## trigonal Li3LuSc2Te6 (P-31m)
MACE-MPA-0 (machine-learned potential) results
shear sound speed (polycrystalline): 2.018 km s⁻¹
Debye temperature Θ_D from the average sound velocity: 223.4 K

## monoclinic CdZnAl3InO8 (Cm)
PBEsol results
shear sound speed (polycrystalline): 3.309 km s⁻¹
Debye temperature Θ_D from the average sound velocity: 499.7 K

## monoclinic Pt4Pd5Au3 (Cm)
PET-OMAD-S (machine-learned potential) results
shear sound speed (polycrystalline): 1.632 km s⁻¹
Debye temperature Θ_D from the average sound velocity: 221.6 K

## tetragonal Ru4Ni2Al5Ga (I4/mmm)
PBEsol results
shear sound speed (polycrystalline): 3.684 km s⁻¹
Debye temperature Θ_D from the average sound velocity: 522.4 K

## YScV2O8 (I-4m2)
PET-OMAD-S (machine-learned potential) results
shear sound speed (polycrystalline): 3.526 km s⁻¹
Debye temperature Θ_D from the average sound velocity: 509.4 K

## Mo2PtNi (Pmm2)
HSE06 results
shear sound speed (polycrystalline): 3.051 km s⁻¹
Debye temperature Θ_D from the average sound velocity: 422.2 K

## orthorhombic ZnSiPSb (I212121)
LDA results
shear sound speed (polycrystalline): 3.067 km s⁻¹
Debye temperature Θ_D from the average sound velocity: 361.6 K

## monoclinic Mg4Cu3AgAl4 (P2/m)
SevenNet-0 (machine-learned potential) results
shear sound speed (polycrystalline): 2.413 km s⁻¹
Debye temperature Θ_D from the average sound velocity: 316.8 K

## Ta3Cr2MoCo3Pt3 (P-1)
PET-OMat-S (machine-learned potential) results
shear sound speed (polycrystalline): 2.689 km s⁻¹
Debye temperature Θ_D from the average sound velocity: 368.9 K

## tetragonal TaNb5Si2 (P-4m2)
HSE06 results
shear sound speed (polycrystalline): 3.261 km s⁻¹
Debye temperature Θ_D from the average sound velocity: 426.3 K

## SrO3 (Aea2)
PBEsol results
shear sound speed (polycrystalline): 2.119 km s⁻¹
Debye temperature Θ_D from the average sound velocity: 294.8 K

## monoclinic PbMgSSe (C2/m)
PBEsol results
shear sound speed (polycrystalline): 2.230 km s⁻¹
Debye temperature Θ_D from the average sound velocity: 260.8 K

## orthorhombic LiAgSe (Cmme)
PBEsol results
shear sound speed (polycrystalline): 1.127 km s⁻¹
Debye temperature Θ_D from the average sound velocity: 137.7 K

## monoclinic Cd5ZnSe2S2Te2 (Cm)
PET-MAD-S 1.6+D3(BJ) (machine-learned potential) results
shear sound speed (polycrystalline): 1.688 km s⁻¹
Debye temperature Θ_D from the average sound velocity: 186.3 K

## cubic ZrTi3Ag4In4 (P-43m)
PET-MAD-S 1.6 (machine-learned potential) results
shear sound speed (polycrystalline): 1.884 km s⁻¹
Debye temperature Θ_D from the average sound velocity: 227.3 K

## monoclinic HgZnS2 (Cm)
PBEsol results
shear sound speed (polycrystalline): 1.948 km s⁻¹
Debye temperature Θ_D from the average sound velocity: 232.5 K

## tetragonal ZnHfN2 (I-42d)
PBEsol results
shear sound speed (polycrystalline): 2.385 km s⁻¹
Debye temperature Θ_D from the average sound velocity: 337.6 K

## BeCdZnS3 (Cm)
PBEsol results
shear sound speed (polycrystalline): 2.851 km s⁻¹
Debye temperature Θ_D from the average sound velocity: 356.5 K

## trigonal InAl2AsP2 (P3m1)
LDA results
shear sound speed (polycrystalline): 3.282 km s⁻¹
Debye temperature Θ_D from the average sound velocity: 386.4 K

## orthorhombic WMo2 (Fmmm)
r2SCAN results
shear sound speed (polycrystalline): 3.240 km s⁻¹
Debye temperature Θ_D from the average sound velocity: 429.0 K

## monoclinic Y4Hf3ZrSb4 (C2/m)
SevenNet-0 (machine-learned potential) results
shear sound speed (polycrystalline): 1.768 km s⁻¹
Debye temperature Θ_D from the average sound velocity: 202.1 K

## tetragonal Mg2AuAg (P4/mmm)
PBEsol results
shear sound speed (polycrystalline): 1.966 km s⁻¹
Debye temperature Θ_D from the average sound velocity: 253.0 K

## orthorhombic ZnPt2In (Pmm2)
HSE06 results
shear sound speed (polycrystalline): 1.470 km s⁻¹
Debye temperature Θ_D from the average sound velocity: 196.5 K

## monoclinic SrGdO4 (Cm)
PBEsol results
shear sound speed (polycrystalline): 2.238 km s⁻¹
Debye temperature Θ_D from the average sound velocity: 305.0 K